Computed values

pristine (100) surface of TiN, reaction C4H11O3Si* + H2 → Si(nBu)(OH)3 + H* at a full inhibitor layer of butyltrihydroxysilane (bound by Si(nBu)(OH)3 → SiC4H11O3* + ½ H2; 5.6 per nm²), 1.78 nm² cell
functional: optB88-vdW//r²SCAN+rVV10
remark: r2SCAN+rVV10 missed its lab check on layers' densities and losses; a higher saddle may lie on the way
activation barrier from the adsorbed state: 2.92 eV
ΔE‡ relative to the separated reactants: 2.85 eV

amorphous HfO2 with 6.7 OH per nm², reaction O-H* + Hf(NEtMe)4 → O-Hf(NEtMe)3* + HNEtMe (Hf(NEtMe)4 = tetrakis(ethylmethylamido)hafnium) at a full inhibitor layer of ethanol (bound by EtOH + OH* → C2H5O* + H2O; 5.9 per nm²), less one molecule per cell,, 1.19 nm² cell, gas at 10 Pa
functional: transition-state theory on rev-vdW-DF2//r²SCAN+rVV10
remark: not checked against measurements; crowded by its periodic images; one patch of a glass that a learned potential made; with estimated vibrations
log10 of the site-normalized net reaction rate in s⁻¹ at 150 °C, with competing channels neglected: -27.2
log10 of the site-normalized net reaction rate in s⁻¹ at 250 °C, with competing channels neglected: -23.4
log10 of the site-normalized net reaction rate in s⁻¹ at 350 °C, with competing channels neglected: -20.8

OH-terminated amorphous SiO2 (4.1 OH nm⁻²), reaction Co(CO)3(NO) → Co(CO)2(NO)* + CO at a full inhibitor layer of (dimethylamino)trimethylsilane (bound by SiMe3(NMe2) + H* → SiC3H9* + C2H7N; 2.8 per nm²), 1.45 nm² cell, gas at 10 Pa
functional: transition-state theory on ωB97M-V//r²SCAN+rVV10
remark: not checked against measurements; its electronic state is in doubt; one patch of a glass that a learned potential made; the slab has a lower form; with estimated vibrations
Arrhenius activation energy of the reaction from the adsorbed state at 250 °C: 1.14 eV
decadic logarithm of the rate coefficient in s⁻¹ for reaction out of the adsorbed state at 250 °C: 2.6
lg(k_rev/s⁻¹), T = 250 °C: 11.2
log10 of the reactive uptake coefficient at 250 °C: -10.1

bare W(110), WOCl4 adsorbed on a full inhibitor layer of aniline (bound by aniline → C6H6N* + ½ H2; 2.7 per nm²), less one molecule per cell,, 1.48 nm² cell, gas at 10 Pa
functional: transition-state theory on r²SCAN+rVV10
remark: not checked against measurements; with estimated vibrations
log10(equilibrium coverage) of the molecularly adsorbed species at 400 °C, as a fraction of sites and with reactions neglected: 0.0

bare Cu(111), reaction Rh(acac)3 → Rh(acac)2* + acac* (Rh(acac)3 = tris(acetylacetonato)rhodium), 1.48 nm² cell
functional: r²SCAN+rVV10
remark: this method missed its lab check on barriers
ΔE‡ relative to the separated reactants: -0.30 eV

bare ruthenium(0001), tetrakis(dimethylamido)hafnium adsorbed on a full inhibitor layer of CF3C2H4SH (bound by CF3C2H4SH → C3H4SF3* + ½ H2; 5.7 per nm²), less one molecule per cell,, 1.57 nm² cell, gas at 10 Pa
functional: transition-state theory on r²SCAN+rVV10
remark: not checked against measurements; the reference layer relaxed to a lower form; with estimated vibrations
log10(equilibrium coverage) of the molecularly adsorbed species at 250 °C, as a fraction of sites and with reactions neglected: -10.6